First-principles data

GGA-PBEsol gives a neutral Ru vacancy (next to 8 Al, 2 Co and 4 Ru) in NbRu3Co2Al4 (P4mm) (40-atom cell) a DOS within ~0.4 eV of E$_F$ of 0.603 states/eV per atom.
GGA-PBEsol predicts that Ir2Co3PtAl2 (Pmmm) has an atomic volume of 13 A^3/atom.
TM gives a neutral Sn-on-Si antisite (site 4 of 15) in SnSi15 (Cm) (48-atom cell, Sn-rich) (remark: doubtful: it includes the strain energy of another functional's geometry) a defect formation energy of 0.4 eV.
BEEF-vdW predicts that a neutral Ni antisite on the Zr site in Zr$_3$Ni$_4$Si$_2$ (zirconium nickel silicide) (No. 157) (27-atom cell, from the pure elements) (remark: doubtful: it includes the strain energy of another functional's geometry) has a defect formation energy of 1.7 eV.
HSE predicts that TiMoWO$_9$ (titanium molybdenum tungsten oxide) (No. 99) has a calculated VBM–CBM gap of 0.0 eV.
mBEEF gives SrCuGe (strontium copper germanide) (No. 198) a calculated VBM–CBM gap of 0.0 eV.
r2SCAN+rVV10+SOC predicts that a (110)-oriented surface of NaRaIrH$_6$ (sodium radium iridium hydride) (No. 216) (11.2 Å film) has a specific surface energy of 0.5 J/m^2.
WC predicts that the (110) surface of Ru2NiAl2 (I4mm) (8.3 Å film) has a DOS within ~0.2 eV of E$_F$ of 0.997 states/eV per atom.
BEEF-vdW predicts that a neutral Te antisite on the Ni site (8-fold site) in VNi$_2$Te$_3$ (vanadium nickel telluride) (No. 11) (24-atom cell, from the pure elements) (remark: doubtful: it includes the strain energy of another functional's geometry) has a defect formation energy of 2.3 eV.
PBEsol+DMFT predicts that HfNb$_2$Ga$_3$ intermetallic (No. 10) has a max. long-lived d moment (PM state) of 0.073 μ_B, an instantaneous d-shell moment (maximum over sites) of 1.701 μ_B and a quasiparticle mass renormalization of 1.067.
mBEEF predicts that PtAuAg2 (Pmm2) has a DOS within ~0.2 eV of E$_F$ of 0.342 states/eV per atom and an average v$_F$ of 8.186 10⁵ m/s.
MEAM (force field) gives VNi (P4/nmm) (remark: without LO-TO splitting) an ω$_{max}$(Γ) of 307 1/cm.